Calculated properties

a mean-field microkinetic model on RPBE//rev-vdW-DF2 (worse than guessing on published processes) predicts that the Rh(EtCp)(CO)2/purge/O₂/purge/CH₃OH/purge sequence for thermal ALD of Rh on Rh(111) (doses: 10 Pa for 2 s then 100 Pa for 10 s then 100 Pa for 10 s, with 5 s purges) (remark: this model missed its lab check; the model has no sink for the precursor's carbon, so any that stays limits growth; unlimited, CVD-like growth from an endless supply of gas, with solid C favoured) has a net Rh growth per cycle at 200 °C of 460 atoms/nm² and a net Rh growth per cycle at 300 °C of 1500 atoms/nm².
a mean-field microkinetic model on r2SCAN+rVV10//rev-vdW-DF2 (worse than guessing on published processes) predicts that the RhH(PF₃)₄/SiH₄ thermal ALD process for RhSi on Si-terminated RhSi(011) (MnP type, b < a < c setting) (doses: 10 Pa for 2 s then 100 Pa for 10 s, with 5 s purges) (remark: this model missed its lab check; growth from the precursor alone may be false; self-limited growth, with solid SiP favoured; not yet steady) has a net Rh growth per cycle at 400 °C of 0.16 atoms/nm² and a net Si growth per cycle at 400 °C of 0.22 atoms/nm².